At the r2SCAN+rVV10 level, Ba6N3Br2Cl in C2/m, monoclinic shows a formation energy of -1.55 eV per atom.
At the r2SCAN level, CuPF7 in Imma, orthorhombic shows a formation energy of -2.46 eV per atom.
According to r2SCAN, Ti2SbS in R3m, rhombohedral has a formation energy of -1.00 eV per atom.
According to r2SCAN, Ga2MgSr5 in I4/mcm, tetragonal has a formation energy of -0.26 eV per atom.
At the r2SCAN+rVV10 level, PdCs2I2Cl2 in Cmmm, orthorhombic shows a formation energy of -1.41 eV per atom.
According to r2SCAN, CaPdN in P42/mmc has a formation energy of -0.63 eV per atom.
According to r2SCAN, Y2Ir3ZnSi4 in P-4m2 has a formation energy of -0.95 eV per atom.
At the r2SCAN level, SrRuO3 in Cm shows a formation energy of -2.00 eV per atom.
At the r2SCAN+U level, Cr2LiF6 in Pc, monoclinic shows a formation energy of -2.97 eV per atom.
At the r2SCAN+rVV10 level, Ba3Ge2Bi3 in C2/m, monoclinic shows a formation energy of -0.76 eV per atom.
According to r2SCAN+rVV10, K2Te2 in P-62m has a formation energy of -0.99 eV per atom.
At the r2SCAN level, CrBeY3S7 in P63, hexagonal shows a formation energy of -1.88 eV per atom.
According to r2SCAN, half-Heusler PbAuSc has a formation energy of -0.66 eV per atom.
According to r2SCAN, FeCrW in Imma, orthorhombic has a formation energy of 0.23 eV per atom.
According to r2SCAN+rVV10, K2AgSbCl6 in P-1 has a formation energy of -1.50 eV per atom.
According to r2SCAN, Ag6CaF12 in P1, triclinic has a formation energy of -1.72 eV per atom.
According to r2SCAN+U, PuSr2KO6 in P21/c, monoclinic has a formation energy of -2.75 eV per atom.
At the r2SCAN level, BiAgOS in Pcca, orthorhombic shows a formation energy of -0.72 eV per atom.
According to r2SCAN+U, V3CaO8 in C2/m, monoclinic has a formation energy of -2.62 eV per atom.
According to r2SCAN, LuPtGe in Pnma has a formation energy of -1.18 eV per atom.
At the r2SCAN level, SnPd2LaAs in P4/nmm, tetragonal shows a formation energy of -0.93 eV per atom.
According to r2SCAN+rVV10, (CH3NH3)2NaRuBr6 in C2/m, monoclinic has a formation energy of -0.52 eV per atom.
At the r2SCAN level, Ga3RuCo2Zr3 in P-62m, hexagonal shows a formation energy of -0.56 eV per atom.
At the r2SCAN level, RuV3Zr2 in P63/mmc, hexagonal shows a formation energy of -0.27 eV per atom.
According to r2SCAN+rVV10, ClO2GeF5 in C2221, orthorhombic has a formation energy of -1.61 eV per atom.
At the r2SCAN+U+rVV10 level, Cs3RbV2Br9 in C2/m shows a formation energy of -1.59 eV per atom.
At the r2SCAN level, Bi2Sc5As in Pnma, orthorhombic shows a formation energy of -0.92 eV per atom.
At the r2SCAN+rVV10 level, Pb5Te4Se in I4/mmm, tetragonal shows a formation energy of -0.51 eV per atom.
According to r2SCAN+rVV10, C7H7CoNO6 in C2/c, monoclinic has a formation energy of -0.66 eV per atom.
At the r2SCAN+rVV10 level, RhSeBr in P21/m shows a formation energy of -0.56 eV per atom.
At the r2SCAN level, PdRh2CoLa8 in P2/m, monoclinic shows a formation energy of -0.41 eV per atom.
According to r2SCAN+U, AuCoF5 in C2/c, monoclinic has a formation energy of -1.70 eV per atom.